Simulation summary

At the transition-state theory on optB88-vdW//r2SCAN+rVV10 level, MoOCl4 adsorbed on dried a-SiO2 substrate with strained Si exposed at the surface and free OH at 1.4 groups/nm² (1.45 nm² supercell, gas pressure 10 Pa) (remark: not checked against measurements; one patch of a glass that a learned potential made; the slab has a lower form) shows a log10(equilibrium coverage) of the molecularly adsorbed species at 250 °C, as a fraction of sites and with reactions neglected of -5.8.

According to transition-state theory on rev-vdW-DF2//r2SCAN+rVV10, MoOCl4 adsorbed on a full inhibitor layer of aniline (bound by aniline → C6H6N* + ½ H2; 2.0 per nm²), less one molecule per cell, on clean tungsten (110) surface (1.48 nm² supercell, gas pressure 10 Pa) (remark: not checked against measurements; with estimated vibrations) has a log10(equilibrium coverage) of the molecularly adsorbed species at 400 °C, as a fraction of sites and with reactions neglected of 0.0.

According to transition-state theory on optB88-vdW//r2SCAN+rVV10, bis(cyclopentadienyl)ruthenium adsorbed on a full inhibitor layer of acetic acid (bound by AcOH → C2H3O2* + ½ H2; 6.7 per nm²) on clean copper (111) surface (1.48 nm² supercell, gas pressure 10 Pa) (remark: not checked against measurements; with estimated vibrations) has a log10(equilibrium coverage) of the molecularly adsorbed species at 250 °C, as a fraction of sites and with reactions neglected of -7.9.

At the transition-state theory on optB88-vdW//r2SCAN+rVV10 level, MoCl5 adsorbed on a full inhibitor layer of butanal (bound by butanal → C4H7O* + ½ H2; 3.8 per nm²) on clean ruthenium (0001) surface (1.57 nm² supercell, gas pressure 10 Pa) (remark: not checked against measurements; it binds more strongly between the inhibitors; the adsorbed precursor is ionized, so this holds only at about one per cell; with estimated vibrations) shows a log10(equilibrium coverage) of the molecularly adsorbed species at 400 °C, as a fraction of sites and with reactions neglected of -3.6.

According to transition-state theory on r2SCAN+rVV10, HfCl4 adsorbed on a full inhibitor layer of acetic acid (bound by AcOH → C2H3O* + O* + ½ H2; 3.9 per nm²), less one molecule per cell, on clean molybdenum (110) surface (1.54 nm² supercell, gas pressure 10 Pa) (remark: not checked against measurements; with estimated vibrations) has a log10(equilibrium coverage) of the molecularly adsorbed species at 250 °C, as a fraction of sites and with reactions neglected of 0.0.

According to transition-state theory on r2SCAN+rVV10, methoxo(methyl)bis(methylcyclopentadienyl)hafnium adsorbed on β-Si3N4(0001) with 6.0 OH/nm² and 6.0 NH/nm² (1.50 nm² supercell, gas pressure 10 Pa) (remark: not checked against measurements; the slab has a lower form) has a log10(equilibrium coverage) of the molecularly adsorbed species at 250 °C, as a fraction of sites and with reactions neglected of -5.9.

According to transition-state theory on HSE06-D3(BJ)//r2SCAN+rVV10, H2 adsorbed on amorphous Al2O3 with 7.2 OH per nm², carrying the product of O-H* + Ru(PhEt)(Et-chd) → O-Ru(PhEt)(Et-chd·H)* (1.11 nm² cell, gas at 10 Pa) (remark: not checked against measurements; one patch of a glass that a learned potential made; the slab has a lower form) has a log10(equilibrium coverage) of the molecularly adsorbed species at 250 °C, as a fraction of sites and with reactions neglected of -7.2.

According to transition-state theory on HSE06-D3(BJ)//r2SCAN+rVV10, tetrakis(dimethylamido)hafnium adsorbed on clean a-HfO2 surface (1.19 nm² supercell, gas pressure 10 Pa) (remark: not checked against measurements; one patch of a glass that a learned potential made; the adsorbed molecule has a nearly broken bond) has a log10(equilibrium coverage) of the molecularly adsorbed species at 250 °C, as a fraction of sites and with reactions neglected of 0.0.